First-principles data

crystal	case	theory	isotropic ¹⁴N hyperfine coupling a [MHz]	axial ¹⁴N hyperfine coupling b (A∥ = a + 2b) [MHz]	quadrupole coupling eQVzz/h of ¹⁴N [MHz]	net spin on the atom (in its Voronoi cell) [electrons]
w-aluminum nitride	Y(Al)-V(Al) complex, charge -1, spin 1, about Cs symmetry, nucleus: N with 4 Al at 1.88 to 1.89 Å, 2.89 Å from the atom with the most spin, mean of 2 alike	DD-PBE0 on HSE06 geometries	1.54	0.93	-0.08	0.030